Calculations on the (Sb_Si + V_Si) complex in diamond cubic silicon [Fd-3m] (charge -2, spin 1/2, about D3d symmetry, nucleus: Si with 4 Si at 2.36 to 2.39 Å, 2.39 Å from the atom with the most spin, mean of 6 alike) with PBEsol on HSE06 geometries (remark: probably depends on the cell's size; sensitive to the k-mesh; rough, as it's sensitive to the k-mesh; the isotropic part lacks core polarization) yield an isotropic hyperfine constant a(²⁹Si) of -5.32 MHz and an A_dip(²⁹Si) (A∥ = A_iso + 2A_dip) of -2.10 MHz.

Calculations on Mg_Si in 4H-silicon carbide [P63mc] (4H polytype, charge -1, spin 1/2, on the quasi-cubic site of Si, about Cs symmetry, nucleus: Si with 4 C at 1.86 to 1.89 Å, 1.86 Å from the atom with the most spin) with HSE06 (remark: the isotropic part lacks core polarization) yield an isotropic hyperfine constant a(²⁹Si) of 26.6 MHz and an A_dip(²⁹Si) (A∥ = A_iso + 2A_dip) of 0.42 MHz.

With DD-PBE0 on HSE06 geometries, we obtain for the (B_Si + Ge_Si) complex in alpha-quartz silicon dioxide (charge 0, spin 1/2, about C1 symmetry, nucleus: Si with 4 O at 1.61 to 1.62 Å, 4.35 Å from the atom with the most spin) (remark: the isotropic part lacks core polarization) an isotropic hyperfine constant a(²⁹Si) of 1.24 MHz and an A_dip(²⁹Si) (A∥ = A_iso + 2A_dip) of -0.15 MHz.

With DD-PBE0 on HSE06 geometries, we obtain for the (Al_Si + C_N) complex in beta-silicon nitride [P63/m] (charge +1, spin 1/2, on the N site with 3 Si at a mean 1.73 Å, about C1 symmetry, nucleus: Si with 4 N at 1.67 to 1.96 Å, 2.86 Å from the atom with the most spin) (remark: the isotropic part lacks core polarization) an isotropic hyperfine constant a(²⁹Si) of -29.2 MHz and an A_dip(²⁹Si) (A∥ = A_iso + 2A_dip) of -3.72 MHz.